Simulation summary

| compound | space group | functional | result |
|---|---|---|---|
| RuIrZnGa | F-43m | DFT (r2SCAN) | bare intraband plasma frequency ħω_p 6.96 eV; ħω of the lowest plasmon 19.81 eV; −ε1/ε2 at 633 nm 0.20; opaque-surface solar absorptance α_sol 35 %; fraction of daylight transmitted by a 10-nm-thick film 44 %; average interband contribution to Im(ε) in the 800–2500 nm range 13 |
| NbFeP | P21/m | DFT (r2SCAN) | shortest Fe–P distance 2.20 Å; shortest Nb–P distance 2.49 Å |